First-principles data

[r²SCAN] Mo (#229), isolated 0.73 nm thick (111) slab, 8 atomic layers, with 5.8 N atoms/nm² adsorbed in an ordered layer on the top face, 300 K, current along [10-1] (remark: not checked against measurements): ballistic conductance per width = 3.51 G₀/nm, ballistic conductance per cross-sectional area = 0.373 ×10¹⁵ S/m², ratio to the bulk's ballistic conductance per area = 0.324, ratio to the bulk's conductivity (at the same constant relaxation time) = 0.0909, ratio to the clean film's ballistic conductance (along the same crystal direction) = 0.486
[r²SCAN] AlRu (#221), isolated 1.12 nm thick (111) slab, 13 atomic layers, both faces Al-terminated, 300 K, current along [1-21] (remark: not checked against measurements): ballistic conductance per width (Fermi level shifted by -0.2 eV) = 12.3 G₀/nm, ballistic conductance per width (Fermi level shifted by -0.1 eV) = 11.2 G₀/nm, ballistic conductance per width (Fermi level shifted by +0.1 eV) = 9.37 G₀/nm, ballistic conductance per width (Fermi level shifted by +0.2 eV) = 7.43 G₀/nm
[RPBE on rescaled r²SCAN geometries] CoSi2 (#225), isolated 1.74 nm thick (111) slab, 17 atomic layers, both faces Si-terminated and cut 1.53 Å above the next Si layer, 300 K, current along [10-1] (remark: not checked against measurements): ballistic conductance per width (Fermi level shifted by -0.2 eV) = 17.8 G₀/nm, ballistic conductance per width (Fermi level shifted by -0.1 eV) = 16.3 G₀/nm, ballistic conductance per width (Fermi level shifted by +0.1 eV) = 15.5 G₀/nm, ballistic conductance per width (Fermi level shifted by +0.2 eV) = 14.8 G₀/nm
[PBEsol on rescaled r²SCAN geometries] Ir (#225), isolated 3.11 nm thick (111) slab, 14 atomic layers, 300 K, current along [10-1] (remark: not checked against measurements): ballistic conductance per width = 70.2 G₀/nm, ballistic conductance per cross-sectional area = 1.76 ×10¹⁵ S/m², ratio to the bulk's ballistic conductance per area = 0.860, ratio to the bulk's conductivity (at the same constant relaxation time) = 0.730